Computed values

crystal  symmetry  system  theory  plasma energy in r2SCAN, with any correction for spin-orbit coupling [eV]
Hf3ScN  Pmn21, no. 31  -  the bands' velocities (r2SCAN, with PBEsol's spin-orbit correction)  1.81
Cu3Au-type Ir3Ti  -  -  the bands' velocities (r2SCAN, with PBEsol's spin-orbit correction)  5.52
Ir2NiTi  Cmmm, no. 65  spin-orbit: if heavy  the bands' velocities (r2SCAN, with PBEsol's spin-orbit correction)  3.63
ScHfN2  R-3m  -  the bands' velocities (r2SCAN, with PBEsol's spin-orbit correction)  6.74
Sn2AgSe3  Immm, no. 71  -  the bands' velocities (r2SCAN, with PBEsol's spin-orbit correction)  3.78
InHf3N2  P63/mmc  -  the bands' velocities (r2SCAN, with PBEsol's spin-orbit correction)  2.89
Bi3Sc4Se  P4/mmm, no. 123  spin-orbit: if heavy  the bands' velocities (r2SCAN, with PBEsol's spin-orbit correction)  2.78
InHfCu2  Fm-3m, no. 225  -  the bands' velocities (r2SCAN, with PBEsol's spin-orbit correction)  5.56
MoTaTe4  Pmn21, no. 31  -  the bands' velocities (r2SCAN, with PBEsol's spin-orbit correction)  2.12
Hf3ScN4  Cmmm, no. 65  spin-orbit: if heavy  the bands' velocities (r2SCAN, with PBEsol's spin-orbit correction)  7.41
Hf3AlN2  P63/mmc, no. 194  spin-orbit: if heavy  the bands' velocities (r2SCAN, with PBEsol's spin-orbit correction)  2.76
ThYN2  P4/mmm, no. 123  -  the bands' velocities (r2SCAN, with PBEsol's spin-orbit correction)  5.51
MAX-phase Hf2GeC  -  -  the bands' velocities (r2SCAN, with PBEsol's spin-orbit correction)  4.80
Rh7Sn  P4/mmm  -  the bands' velocities (r2SCAN, with PBEsol's spin-orbit correction)  4.28
AlTa2TiC2  P63/mmc, no. 194  -  the bands' velocities (r2SCAN, with PBEsol's spin-orbit correction)  3.74
TaAlGe  Fdd2  -  the bands' velocities (r2SCAN, with PBEsol's spin-orbit correction)  4.36
ZrSi2-type HfSi2  -  -  the bands' velocities (r2SCAN, with PBEsol's spin-orbit correction)  3.85
Hf6O  R-3, no. 148  -  the bands' velocities (r2SCAN, with PBEsol's spin-orbit correction)  2.02
Mo2Hf2C3  C2/m, no. 12  -  the bands' velocities (r2SCAN, with PBEsol's spin-orbit correction)  4.13
La3As2Te  P-3m1  -  the bands' velocities (r2SCAN, with PBEsol's spin-orbit correction)  2.99
MoTa6  C2/m, no. 12  -  the bands' velocities (r2SCAN, with PBEsol's spin-orbit correction)  6.09
Sn3Zr5O  P63/mcm, no. 193  -  the bands' velocities (r2SCAN, with PBEsol's spin-orbit correction)  2.77
PbZr2C  P63/mmc, no. 194  -  the bands' velocities (r2SCAN, with PBEsol's spin-orbit correction)  4.68
NbTa3Se2  P4mm, no. 99  -  the bands' velocities (r2SCAN, with PBEsol's spin-orbit correction)  2.48